Computed values

V2Cr3 (I4/mmm), Ta substituting for V, 1 in 10
functional: DFT (r2SCAN)
lattice constant a: 2.894 Å
lattice constant c: 14.55 Å
mean distance from the doped site to its 8 nearest neighbours: 2.569 Å
change in volume per atom: 1.808 %

PtNi2 (C2/m)
functional: DFT (PBEsol)
lattice constant a: 8.074 Å
lattice constant b: 3.666 Å
lattice constant c: 5.138 Å
density: 14.32 g/cm³
mean distance to the nearest neighbour: 2.531 Å
β of the conventional cell: 107.7 °